{"formula": "amorphous SiO2 surface with an OH density of 4.1 nm⁻²", "case": "reaction O-H* + AlHMe2 → O-AlHMe* + CH4 (AlHMe2 = hydridodimethylaluminium) at a full inhibitor layer of (dimethylamino)trimethylsilane (bound by SiMe3(NMe2) + H* → SiC3H9* + C2H7N; 2.8 per nm²), A = 1.45 nm², P = 10 Pa", "xc": "transition-state theory on r²SCAN+rVV10", "remark": "not checked against measurements; one patch of a glass that a learned potential made; the slab has a lower form; with estimated vibrations", "log10 of the net rate per site in s⁻¹ at 150 °C, ignoring competing reactions": -2.7, "log10 of the net rate per site in s⁻¹ at 250 °C, ignoring competing reactions": -2.6, "log10 of the net rate per site in s⁻¹ at 350 °C, ignoring competing reactions": -2.5}
{"formula": "clean Cu(111) surface", "case": "reaction Ru(chd)(CO)3 → Ru(chd)(CO)2* + CO* (Ru(chd)(CO)3 = tricarbonyl(1,3-cyclohexadiene)ruthenium) at a full inhibitor layer of 3-hexyne (bound by hexyne → C6H9* + ½ H2; 2.7 per nm²), less one molecule per cell,, A = 1.48 nm², P = 10 Pa", "xc": "transition-state theory on rev-vdW-DF2//r²SCAN+rVV10", "remark": "not checked against measurements; the inhibitors move aside, over an unknown barrier; the product can fall back, so it assumes a further step that takes 1 s; with estimated vibrations", "log10 of the net rate per site in s⁻¹ at 150 °C, ignoring competing reactions": -5.7, "log10 of the net rate per site in s⁻¹ at 250 °C, ignoring competing reactions": -7.4, "log10 of the net rate per site in s⁻¹ at 350 °C, ignoring competing reactions": -8.4}